Simulation summary

Q: What does DFT-PBE give for the (100) face of orthorhombic HfZrN (space group Pmn21) (8.1 Å film)?
A: The density of states within about 0.2 eV of the Fermi level is 0.757 states/eV per atom.